Simulation summary

Formula; Space group; System; Method; Remark; Result
Au₃Pd₈; -; (100) surface slab, roughly 8 Å in thickness, a {510} face of the cubic parent, outermost palladium substituted with nickel; HSE06; -; "average DOS within approximately ±0.2 eV of the Fermi level 0.383 states/eV per atom; electron spin polarization in an energy window around EF -41.59 %; highest spin moment of any atom 1.540 μB"
mercury selenide (HgSe); P4₂/mnm, No. 136; Cu-for-Hg substitution (CuHg), 1-in-16 replacement; LDA; doubtful; "total magnetization of the cell 0.000 μB; highest spin moment of any atom 0.000 μB"
Ag3InSn2; Cmcm; (010) surface, 4.3 Å film; r2SCAN; -; surface energy per unit area 0.65 J/m2
CuHfNS; R-3m; -; PBEsol; -; elastic Debye temperature θD 369.7 K
Al₂Co₅Ti₃; P4/mmm, No. 123; (110) face, 6.2 Å thick film; PBEsol; -; magnetic moment per atom 0.00 μB per atom
Ba3LaAg4; P4/mmm; -; MACE-MPA-0 (machine-learned potential); -; "VRH shear modulus G 13.13 GPa; Hill-averaged Young's modulus 33.52 GPa; elastic stiffness constant C11 42.88 GPa; elastic stiffness constant C12 18.38 GPa; elastic stiffness constant C13 14.25 GPa; elastic stiffness constant C33 45.11 GPa"
InZr₄Sc; Cmmm, No. 65; (010) face, 7.1 Å thick film; r2SCAN; -; average DOS within approximately ±0.2 eV of the Fermi level 1.817 states/eV per atom
Rh₅Sc₂B₂Si; P4/mbm, No. 127; Al-for-B substitution (AlB), 1-in-8 replacement; LDA; -; average DOS within approximately ±0.4 eV of the Fermi level 0.290 states/eV per atom
chalcopyrite ZnSiP2; I-42d; Cl substituting for P, 1 in 16; r2SCAN; -; energy of substitution 1.59 eV
InAgAu₂Y₃Mg₂; Amm2, No. 38; -; optPBE-vdW; doubtful: it includes the strain energy of another functional's geometry; ΔEf -0.63 eV atom⁻¹
NbZr₄HfN₆; P3m1, No. 156; Se-for-N substitution (SeN) (site 6 of 6), 1-in-18 replacement; PBEsol; -; average DOS within approximately ±0.4 eV of the Fermi level 0.343 states/eV per atom
Mn₂CaO₈; P3̄m1, No. 164; -; HSE06+D3(BJ); -; computed electronic band gap 2.84 eV
Pd₆Ca₈Sr; R3̄, No. 148; neutral native Sr interstitial (Srᵢ), 30-atom supercell, referenced to the pure elements; SCAN; doubtful: it includes the strain energy of another functional's geometry; defect formation energy 0.39 eV
VMgO₃; Cmcm, No. 63; (010) face, 10.1 Å thick film; r2SCAN; -; computed electronic band gap 1.59 eV
Sr2ScO3F; P4/nmm; (100) surface, 8.0 Å film; PBEsol; -; electron affinity χ 1.27 eV
Ga₈InZn₆; R3̄, No. 148; -; PET-MAD-S 1.6 (machine-learned potential); -; frequency of the lowest Γ-point optical mode (negative values denote imaginary frequencies) 32.10 cm⁻¹